Simulation summary

When rock salt ZrN (space group Fm-3m) is calculated with PBE+rVV10L, the theoretical energy gap is 0.00 eV. Measurements on ZrN (Fm-3m) find a band gap of 0 eV (NaCl type, a metal, no gap). We ran r2SCAN+rVV10 on an atomically thin sheet of NbWTe₄ (niobium tungsten telluride) (in-plane uniaxial ε = +3%, ⊥ shortest lattice translation) and found that its theoretical energy gap is 0.00 eV. When CsPt₂Se₃ (cesium platinum selenide) (space group R-3m) (under 2 GPa) is calculated with HSE06@PBE, the theoretical energy gap is 1.66 eV. We ran WC on Pt₄GeSi₃ (space group Pm) ((010) plane strained biaxially by +1%) and found that its theoretical energy gap is 0.00 eV.